Calculated properties

At the r2SCAN+rVV10 level, C6H6Br2Cl2CuN4 (space group P2_1/c, no. 14) shows an effective density of valence states at 300 K of 2e+20 per cm³, a distance to the next valence band of its spin of 0.00 eV and a distance to the valence top of the other spin of 0.18 eV.